DFT results

[SevenNet-0 (machine-learned potential)] Zr₃GeO (Cmcm, orthorhombic): lowest zone-center optical phonon frequency (negative if imaginary) = 70.57 1/cm
[r2SCAN meta-GGA] MgHgS2 (Cm): lowest zone-center optical phonon frequency (negative if imaginary) = 58.26 1/cm